First-principles data

transition-state theory on rev-vdW-DF2//r²SCAN+rVV10 gives the reaction Hf(NEtMe)4 → C12H31HfN4* + H* (by C-H scission; Hf(NEtMe)4 = tetrakis(ethylmethylamido)hafnium) at a full inhibitor layer of aniline (bound by aniline → C6H6N* + ½ H2; 1.9 per nm²), less one molecule per cell, on bare (0001) face of ruthenium (1.57 nm² cell, gas at 10 Pa) (remark: not checked against measurements; assumes that the H is carried off; with estimated vibrations) a log10 of the net rate per site in s⁻¹ at 150 °C, ignoring competing reactions of 4.1, a log10 of the net rate per site in s⁻¹ at 250 °C, ignoring competing reactions of 4.1 and a log10 of the net rate per site in s⁻¹ at 350 °C, ignoring competing reactions of 4.0. CCSD(T)//ωB97X-D3(BJ) predicts that gaseous CHCl2I (name: dichloroiodomethane) (remark: not checked against measurements) has a VEA of 0.15 eV and an adiabatic electron affinity (anion is a weakly bound complex of fragments) of 1.50 eV. r2SCAN predicts that a Zn atom (bonded to 4 O; 3.61 Å from the defect) at an O vacancy (charge 0; the missing O was bonded to 1 In, 1 Ga and 2 Zn; nearest metals Ga at 1.6 Å, Zn at 1.7 Å, In at 2.4 Å, Zn at 2.6 Å and Zn at 3.3 Å) in amorphous multicomponent oxide with In, Ga and Zn cations in a mole ratio of 1:1:4 (remark: not checked against measurements; a learned potential made the glass; with the core hole its sign may differ) has an initial-state chemical shift of the Zn 1s binding energy from its mean in the defect-free film of -0.26 eV and a ΔE_B(Zn 1s, initial state) with respect to the same site in the defect-free cell of -0.15 eV. rev-vdW-DF2//r²SCAN+rVV10 predicts that pyridine adsorbed on bare W(110) (1.13 nm² cell) (remark: this method missed its lab check on desorption) has an adsorption energy for molecular (undissociated) adsorption, negative if favorable of -2.88 eV. harmonic transition-state theory on r²SCAN+rVV10//rev-vdW-DF2 gives the surface reaction SiCl₃N(C(CH₃)(NCH₃))(CH₃)(ads) → SiCl₂N(C(CH₃)(NCH₃))(CH₃)(ads) + Cl(ads) on NiSi₂(111) with Si termination (remark: the same calculation in rev-vdW-DF2 missed its lab check on barriers; a lower, chelated state may have been missed; the saddle is mainly another motion than the bond's breaking) a log10 of the rate constant of the forward reaction in s⁻¹ at 200 °C of 8.8, a log10 of the rate constant of the forward reaction in s⁻¹ at 300 °C of 9.4 and a log10 of the rate constant of the forward reaction in s⁻¹ at 400 °C of 9.8. optB88-vdW//PBE0-D3(BJ) gives the gas-phase reaction SiHBr3 → SiBr3 + H (remark: not checked against measurements) a ΔH_298K of reaction of 349.3 kJ/mol. ωB97M-V//ωB97X-D3(BJ) gives the gas-phase dissociative ionization e⁻ + TiF3(NMe2) → TiF2(NMe2) + F⁺ + 2 e⁻ (remark: not checked against measurements) a thermochemical onset at 0 K of 23.15 eV. ωB97M-V/SMD//B3LYP-D4 gives the aqueous cleavage of the Si-N bond of Si(OSi(OH)3)(OH)2-NHSiH3 (a cluster model of nitride with silica on it) by water (3 further explicit waters, in pure water, associative path) (remark: this method missed its lab check; in ωB97M-V/SMD it lies below a neighboring minimum, so is no barrier from that side) a Gibbs free energy of TS2 (2 H transfers) relative to the separated reactants at 25 °C of 64.9 kJ/mol.